Simulation summary

At the DFT (LDA) level, AlPS<sub>4</sub> (C2/m, no. 12) (remark: doubtful: it includes the strain energy of another functional's geometry) shows a ΔH<sub>f</sub> of -0.7 eV per atom.

At the DFT-r2SCAN level, the (001) facet of PdLaGe<sub>2</sub> (Cmcm, no. 63) (4.4 Å thick film) shows a calculated E<sub>g</sub> of 0.0 eV.

At the DFT-r2SCAN level, Al<sub>5</sub>AgCo<sub>4</sub> (P4/mmm, no. 123) shows a DOS near E<sub>F</sub> (about ±0.4 eV) of 0.429 states/eV per atom.

According to DFT (LDA), a neutral Pb vacancy (site 4 of 4) in Pb6Se5Te (Pmmm) (24-atom cell, from the pure elements) (remark: doubtful: it includes the strain energy of another functional's geometry) has an E<sub>f</sub> of 2.7 eV.